Simulation summary

Within DFT-PBEsol, a neutral interstitial boron atom in cubic Laves phase Zn2Hf (24-atom supercell, Zn-rich conditions) is found to have a defect formation enthalpy ΔH_f of 1.42 eV.